amorphous InGaZnO4 of low density (4.75 g/cm³), Ga atom (bonded to 4 O; 3.92 Å from the defect) at an O vacancy (charge 0; the missing O was bonded to 1 Ga and 2 Zn; nearest metals Ga at 1.5 Å, Zn at 1.7 Å, Zn at 2.8 Å, In at 3.1 Å and Ga at 3.6 Å)
functional: LAK on r²SCAN geometries
remark: such values missed their lab check; a learned potential made the glass
quadrupole coupling C_Q of ⁷¹Ga: 32.4 MHz